Computed values

| compound | system | method | remark | result |
|---|---|---|---|---|
| clean (110) surface of molybdenum | C atom (in C5H4; bonded to 2 C, and to 2 Mo of the surface) of the adsorbed product of the step C5H5* → C5H4* + H* (earlier: Cp is adsorbed alone), adsorption density 0.89 nm⁻² | PBEsol ΔSCF on r2SCAN+rVV10 geometries | not checked against measurements; the product may have lower forms | core-level C 1s binding-energy shift (relative to C bonded to H and 2 C in gaseous CpH, C-C 1.35 to 1.46 Å, after adding the adsorbate-free surface's work function) -1.59 eV |
| hydroxylated monoclinic ZrO2(001), with 7.5 bridging OH per nm² | C atom (in C9H24N3Zr; bonded to 2 H, N and C; one of 3 alike) of the adsorbed product of the step O-H* + Zr(NEtMe)4 → O-Zr(NEtMe)3* + HNEtMe, coverage 0.93 per nm² | HSE06 ΔSCF on r2SCAN+rVV10 geometries | not checked against measurements; the product may have lower forms | C 1s binding energy shift relative to the C bonded to 2 H, N and C in Zr(NEtMe)4 vapor -0.32 eV |